DFT results

| formula | space group | method | compression modulus [GPa] |
|---|---|---|---|
| PtRh<sub>3</sub>SbTe<sub>3</sub>Y<sub>4</sub> | No. 160 | r²SCAN+rVV10 | 108 |
| Ca<sub>3</sub>GeSe<sub>4</sub> | No. 166 | r²SCAN+rVV10 | 56 |
| Bi<sub>4</sub>Mn<sub>5</sub>Ni<sub>2</sub> | No. 216 | r2SCAN | 65 |
| Ga<sub>2</sub>PtTe<sub>7</sub>V<sub>2</sub> | No. 194 | r²SCAN+D4 | 33 |